Simulation summary

Q: What does HSE06 give for a neutral Zn-on-Cu antisite (site 2 of 6) in Mg3Cu8Zn (space group Cm) (36-atom cell)?
A: The electronic density of states near the Fermi level (within about 0.4 eV) is 0.300 states/eV per atom.

Q: What does r2SCAN give for neutral antisite Sc on the Hf sublattice in Sc4HfNi5 (space group P4/mmm) (40-atom host supercell)?
A: The electronic density of states near the Fermi level (within about 0.4 eV) is 0.687 states/eV per atom.

Q: What does PBEsol give for Pb substituting for Mg (12-fold site) in SrMg6Zn4 (space group P-6m2) (1 in 18)?
A: The electronic density of states near the Fermi level (within about 0.4 eV) is 0.365 states/eV per atom.

Q: What does r2SCAN+rVV10 give for Zn substituting for Pd (next to 1 In, 6 Pd and 7 Ti) in Ti2Pd3In (space group P-3m1) (1 in 18)?
A: The electronic density of states near the Fermi level (within about 0.4 eV) is 0.781 states/eV per atom.

Task: estimate the r2SCAN result for Ca3Ga5 (space group P21/m).
Answer: electronic density of states near the Fermi level (within about 0.4 eV) 0.269 states/eV per atom

Task: estimate the r2SCAN+rVV10 result for Mg3Y3Ir2Zn (space group P31m).
Answer: electronic density of states near the Fermi level (within about 0.4 eV) 0.598 states/eV per atom

Q: What does TM give for Ca4IrRh2PtSi4 (space group Pm)?
A: The electronic density of states near the Fermi level (within about 0.4 eV) is 0.501 states/eV per atom.

Task: estimate the PBEsol result for Au substituting for Fe in tetragonal Fe2B (space group I4/mcm) (1 in 16).
Answer: electronic density of states near the Fermi level (within about 0.4 eV) 0.815 states/eV per atom, spin polarisation near the Fermi level -14.94 %, total spin moment per cell 25.98 Bohr magnetons and largest local spin magnetic moment μ_spin 1.934 Bohr magnetons